Calculated properties

(001)Si/SiO2 structure (model no. 4), Si atom (bonded to 4 O at 1.60 to 1.63 Å; 7.9 Å into the amorphous SiO2 from the interface) in a stack; HSE06 ΔSCF (remark: atoms' shifts narrowly missed their lab check; one small model of the interface; the frozen core made Si's shifts 12% too large in test molecules; includes this model's interface dipole); core-level Si 2p binding-energy shift (relative to the mean line inside the Si): 4.10 eV